Calculated properties

According to r2SCAN+U, Cr1 F6 Li1 Mn1 (space group P$\bar{3}$1c, trigonal) has an average partial charge on lithium by Bader partitioning of 0.94 e, an average partial charge on manganese by Bader partitioning of 1.65 e, an average partial charge on chromium by Bader partitioning of 2.04 e and an average partial charge on fluorine by Bader partitioning of -0.77 e.

At the r2SCAN level, Sr2Hf3O8 (space group C2/m) shows an average partial charge on strontium by Bader partitioning of 1.65 e, an average partial charge on hafnium by Bader partitioning of 2.66 e and an average partial charge on oxygen by Bader partitioning of -1.41 e.

According to r2SCAN, Pd1 Si2 Y3 (space group Pnma, orthorhombic) has an average partial charge on yttrium by Bader partitioning of 1.61 e, an average partial charge on palladium by Bader partitioning of -1.43 e and an average partial charge on silicon by Bader partitioning of -1.69 e.

According to r2SCAN, RbC$_4$O$_2$N$_2$H$_3$S (space group C2/m, monoclinic) has an average partial charge on rubidium by Bader partitioning of 0.88 e, an average partial charge on carbon by Bader partitioning of 0.84 e, an average partial charge on oxygen by Bader partitioning of -1.29 e, an average partial charge on nitrogen by Bader partitioning of -1.34 e, an average partial charge on hydrogen by Bader partitioning of 0.38 e and an average partial charge on sulfur by Bader partitioning of -0.13 e.

At the r2SCAN+rVV10 level, K2 S1 Se2 Zr1 (space group C2/c, monoclinic) shows an average partial charge on potassium by Bader partitioning of 0.82 e, an average partial charge on zirconium by Bader partitioning of 2.01 e, an average partial charge on selenium by Bader partitioning of -1.22 e and an average partial charge on sulfur by Bader partitioning of -1.21 e.

According to r2SCAN, In1 Pt2 Sn1 (space group P$\bar{6}$m2, hexagonal) has an average partial charge on platinum by Bader partitioning of -0.91 e, an average partial charge on indium by Bader partitioning of 0.88 e and an average partial charge on tin by Bader partitioning of 0.93 e.

At the r2SCAN+U level, Ba1 La1 O6 Sr1 W1 (space group P222, orthorhombic) shows an average partial charge on barium by Bader partitioning of 1.58 e, an average partial charge on strontium by Bader partitioning of 1.64 e, an average partial charge on lanthanum by Bader partitioning of 2.08 e, an average partial charge on tungsten by Bader partitioning of 2.87 e and an average partial charge on oxygen by Bader partitioning of -1.36 e.

According to r2SCAN+rVV10, C20H13ClO2S (space group P-1) has an average partial charge on carbon by Bader partitioning of 0.02 e, an average partial charge on hydrogen by Bader partitioning of 0.07 e, an average partial charge on oxygen by Bader partitioning of -1.24 e, an average partial charge on sulfur by Bader partitioning of 1.41 e and an average partial charge on chlorine by Bader partitioning of -0.26 e.

At the r2SCAN level, Ir1 Mo1 V14 (space group P4/mmm, tetragonal) shows an average partial charge on vanadium by Bader partitioning of 0.24 e, an average partial charge on molybdenum by Bader partitioning of -1.11 e and an average partial charge on iridium by Bader partitioning of -2.28 e.

At the r2SCAN level, Ti4WCo3 (space group P4/mmm) shows an average partial charge on titanium by Bader partitioning of 1.28 e, an average partial charge on tungsten by Bader partitioning of -1.28 e and an average partial charge on cobalt by Bader partitioning of -1.27 e.

According to r2SCAN+U, Ce1 K1 O2 (space group R$\bar{3}$m, rhombohedral) has an average partial charge on potassium by Bader partitioning of 0.81 e, an average partial charge on cerium by Bader partitioning of 2.02 e and an average partial charge on oxygen by Bader partitioning of -1.41 e.

At the r2SCAN+rVV10 level, Cl2 F6 O2 Sb1 (space group P$\bar{1}$, triclinic) shows an average partial charge on antimony by Bader partitioning of 3.40 e, an average partial charge on chlorine by Bader partitioning of 0.28 e, an average partial charge on oxygen by Bader partitioning of 0.16 e and an average partial charge on fluorine by Bader partitioning of -0.71 e.

According to r2SCAN+rVV10, C$_{13}$H$_{17}$NO (space group P2$_1$, monoclinic) has an average partial charge on carbon by Bader partitioning of 0.14 e, an average partial charge on hydrogen by Bader partitioning of 0.05 e, an average partial charge on oxygen by Bader partitioning of -1.26 e and an average partial charge on nitrogen by Bader partitioning of -1.31 e.

According to r2SCAN, Ge1 La3 Zn1 (space group P$\bar{1}$, triclinic) has an average partial charge on lanthanum by Bader partitioning of 0.99 e, an average partial charge on zinc by Bader partitioning of -1.14 e and an average partial charge on germanium by Bader partitioning of -1.83 e.

According to r2SCAN, B6 Br1 Na3 O10 (space group Pnma, orthorhombic) has an average partial charge on sodium by Bader partitioning of 0.90 e, an average partial charge on boron by Bader partitioning of 2.44 e, an average partial charge on oxygen by Bader partitioning of -1.65 e and an average partial charge on bromine by Bader partitioning of -0.84 e.

At the r2SCAN+rVV10 level, Br6 Hg1 Sn2 (space group C2/m, monoclinic) shows an average partial charge on mercury by Bader partitioning of 0.77 e, an average partial charge on tin by Bader partitioning of 1.17 e and an average partial charge on bromine by Bader partitioning of -0.52 e.

According to r2SCAN, Fe7 Ni1 Pt1 Ta3 (space group P3m1, trigonal) has an average partial charge on tantalum by Bader partitioning of 1.03 e, an average partial charge on iron by Bader partitioning of -0.17 e, an average partial charge on nickel by Bader partitioning of -0.71 e and an average partial charge on platinum by Bader partitioning of -1.17 e.

According to r2SCAN+U, O1 Ti1 (space group P1, triclinic) has an average partial charge on titanium by Bader partitioning of 1.40 e and an average partial charge on oxygen by Bader partitioning of -1.40 e.

According to r2SCAN, NaCePu2S4 (space group P2/m) has an average partial charge on sodium by Bader partitioning of 0.86 e, an average partial charge on cerium by Bader partitioning of 1.70 e, an average partial charge on plutonium by Bader partitioning of 1.57 e and an average partial charge on sulfur by Bader partitioning of -1.43 e.

At the r2SCAN level, Ba2 Hf1 N6 P2 (space group R$\bar{3}$m, rhombohedral) shows an average partial charge on barium by Bader partitioning of 1.52 e, an average partial charge on hafnium by Bader partitioning of 2.60 e, an average partial charge on phosphorus by Bader partitioning of 3.23 e and an average partial charge on nitrogen by Bader partitioning of -2.02 e.

According to r2SCAN+rVV10, K3 Np1 Te6 Zr2 (space group P$\bar{1}$, triclinic) has an average partial charge on potassium by Bader partitioning of 0.78 e, an average partial charge on neptunium by Bader partitioning of 1.60 e, an average partial charge on zirconium by Bader partitioning of 1.66 e and an average partial charge on tellurium by Bader partitioning of -1.21 e.

At the r2SCAN+rVV10 level, At3 Ba6 P1 S2 (space group C2/m, monoclinic) shows an average partial charge on barium by Bader partitioning of 1.28 e, an average partial charge on phosphorus by Bader partitioning of -2.00 e, an average partial charge on sulfur by Bader partitioning of -1.57 e and an average partial charge on astatine by Bader partitioning of -0.85 e.

According to r2SCAN, Mg1 Pd5 Te1 (space group P4/mmm, tetragonal) has an average partial charge on magnesium by Bader partitioning of 1.61 e, an average partial charge on palladium by Bader partitioning of -0.39 e and an average partial charge on tellurium by Bader partitioning of 0.33 e.

At the r2SCAN+rVV10 level, C$_8$H$_{10}$KNO$_6$S (space group P$\bar{1}$, triclinic) shows an average partial charge on potassium by Bader partitioning of 0.90 e, an average partial charge on carbon by Bader partitioning of 0.28 e, an average partial charge on oxygen by Bader partitioning of -1.33 e, an average partial charge on nitrogen by Bader partitioning of -1.36 e, an average partial charge on hydrogen by Bader partitioning of 0.23 e and an average partial charge on sulfur by Bader partitioning of 3.96 e.

According to r2SCAN, Na4PbPd3O8 (space group C2/m) has an average partial charge on sodium by Bader partitioning of 0.87 e, an average partial charge on lead by Bader partitioning of 2.03 e, an average partial charge on palladium by Bader partitioning of 1.03 e and an average partial charge on oxygen by Bader partitioning of -1.08 e.

At the r2SCAN level, In2 Sn2 Sr1 (space group P$\bar{3}$m1, trigonal) shows an average partial charge on strontium by Bader partitioning of 1.39 e, an average partial charge on indium by Bader partitioning of 0.17 e and an average partial charge on tin by Bader partitioning of -0.87 e.

At the r2SCAN level, Cu2 Pt1 Sn1 (space group Pmmn, orthorhombic) shows an average partial charge on copper by Bader partitioning of 0.13 e, an average partial charge on platinum by Bader partitioning of -0.97 e and an average partial charge on tin by Bader partitioning of 0.70 e.

At the r2SCAN level, Ag1 Bi1 O1 Te1 (space group P4/nmm, tetragonal) shows an average partial charge on silver by Bader partitioning of 0.17 e, an average partial charge on bismuth by Bader partitioning of 1.67 e, an average partial charge on oxygen by Bader partitioning of -1.23 e and an average partial charge on tellurium by Bader partitioning of -0.61 e.

At the r2SCAN level, ordered Zr$_{0.5}$Ti$_{0.5}$N (space group P4/mmm, tetragonal) shows an average partial charge on zirconium by Bader partitioning of 2.09 e, an average partial charge on titanium by Bader partitioning of 1.75 e and an average partial charge on nitrogen by Bader partitioning of -1.92 e.

At the r2SCAN level, Ce2 Mn1 Ra1 S5 (space group I4/mcm, tetragonal) shows an average partial charge on radium by Bader partitioning of 1.55 e, an average partial charge on cerium by Bader partitioning of 1.87 e, an average partial charge on manganese by Bader partitioning of 1.17 e and an average partial charge on sulfur by Bader partitioning of -1.29 e.

According to r2SCAN+rVV10, Cl14 Cs1 Pa1 (space group P1, triclinic) has an average partial charge on cesium by Bader partitioning of 0.91 e, an average partial charge on protactinium by Bader partitioning of 2.66 e and an average partial charge on chlorine by Bader partitioning of -0.25 e.

According to r2SCAN, Ba1 Mg4 Sn3 (space group P4/mmm, tetragonal) has an average partial charge on barium by Bader partitioning of 1.26 e, an average partial charge on magnesium by Bader partitioning of 1.48 e and an average partial charge on tin by Bader partitioning of -2.39 e.